Q: What does r2SCAN+rVV10 give for SrTe(100) with an Au(100) overlayer, coincidence cell 2 (remark: this method failed a lab check: work of separation)?
A: The ideal work of separation is 1.10 J/m².

Q: What does r2SCAN+rVV10 give for Fe(110) on rock salt-structured TiN(001)?
A: The ideal work of separation is 2.73 J/m², the adhesion work (no more than twice the surface energy of the metal) is 2.73 J/m², the contact angle is 92.3 ° and the equilibrium interface separation deq is 2.09 Å.